First-principles data

r2SCAN+rVV10 predicts that the reaction Zn(CH3)2(g) → ZnCH3* + CH3* (dissociative adsorption; ZnCH3 goes to the P atom and CH3 to the In atom) at two bonded surface atoms (bare In and bare P) on clean InP(110) surface (1.47 nm² slab cell) has a transition-state interatomic distance of the Zn–P bond made in the reaction of 2.28 Å, a transition-state interatomic distance of the C–In bond made in the reaction of 2.24 Å, a transition-state interatomic distance of the Zn–C bond broken in the reaction of 2.56 Å and a lower bound on the magnitude of the imaginary frequency at the transition state of 52 cm-1.